Q: What does r2SCAN+rVV10 give for WTaSTe₃ in P3m1?
A: The density of states within about 0.2 eV of the Fermi level is 0.649 states/eV per atom.